With DFT (LDA), we obtain for BiGaSb2Te6 (space group R3m) a calculated band gap of 0.0 eV.